Simulation summary

gaseous Pd(CO)4⁻, doublet, in loosely held pieces, anion of: tetracarbonylpalladium / ωB97X-D3(BJ) / shortest Pd-C distance: 1.935 Å
gaseous PdCpF⁻, doublet, anion of: (cyclopentadienyl)fluoropalladium / ωB97X-D3(BJ) / shortest Pd-C distance (center to ligand): 2.187 Å / longest Pd-C distance (center to ligand): 2.942 Å / Pd-F distance: 2.032 Å / Cp-Pd-F angle: 155 degrees
gaseous Pd(allyl)(OH)⁻, doublet, anion of: (allyl)(hydroxo)palladium / ωB97X-D3(BJ) / shortest Pd-C distance (center to ligand): 2.097 Å / longest Pd-C distance (center to ligand): 2.311 Å / Pd-O distance: 2.051 Å / O-Pd-allyl angle: 170 degrees